Cu₅Pd₇(100) surface (C2/m, No. 12) (3.6 Å thick film) was studied in MEAM (force field), where its surface energy equals 1.60 J/m².